First-principles data

formula & space group & system & method & remark & E_vac − E_VBM [eV] \\
\hline
Ge6As5P & - & atomically thin sheet & DFT (PBE) & doubtful & 5.2 \\
rhombohedral lithium thioindate(11-20) & R3m & d_slab = 3.8 Å & DFT (PBEsol) & - & 6.4 \\
scheelite-type CaZnF4(001) & - & d_slab = 11.0 Å & DFT-LDA & - & 8.6 \\
boron phosphide & - & (110)-oriented film, ~10 Å thick, outermost P replaced by N & DFT (PBEsol) & - & 4.9 \\
trigonal Sn3SeTe2(10-10) & P-3m1 & d_slab = 15.1 Å & LAK & - & 4.1 \\
Bi2Sb2Se3Te3 & - & atomically thin sheet & RPBE+D3 & - & 5.3 \\
thortveitite-type cadmium pyroarsenate(110) & C2/m & d_slab = 10.9 Å & DFT (PBE) & - & 7.1 \\
orthorhombic zirconium germanate(010) & Cmmm & d_slab = 6.7 Å & HSE06@PBE & - & 8.8 \\
FeTaO4 & P21/c & (001) surface, 5.1 Å film & DFT (r2SCAN) & not the ground state & 6.6 \\
Ga2TeSe & R3m & sheet, 3 layers & r²SCAN+D3(BJ) & doubtful & 5.7 \\
Al4P3As & R3m & (11-20) surface, 9.8 Å film & PBE+D3 & - & 5.7 \\
YbH2 & Pnma & (110) surface, 4.4 Å film & hybrid DFT (HSE06) & 4f levels left out & 5.1 \\
BaCaF4 & R-3m & (11-20) surface, 8.4 Å film & HSE06@PBE & - & 8.3 \\
magnesium telluride & - & (11-20)-oriented film, ~9 Å thick, outermost Te replaced by Se & DFT (PBE) & - & 6.1 \\
MgSnAs2 & R3m & (11-20) surface, 8.7 Å film & vdW-DF-cx & - & 5.2 \\
Cd3ZnS2Se2 & Cm & (010) surface, 4.1 Å film & DFT (PBEsol) & - & 6.0 \\